HF-adsorbed InP(110) (surface density 4.1 HF nm⁻², no preadsorbed species), surface area of 1.47 nm² per cell by r2SCAN+rVV10 (remark: a rebuilt layer, which a real surface needn't reach; from a provisional projection) => pre-modification mean ICOHP of the back bonds to P that survive, at surface In that becomes bonded to 1 added F -4.89 eV, mean ICOHP per intact In–P back bond in the modified surface, surface In carrying 1 added F -4.52 eV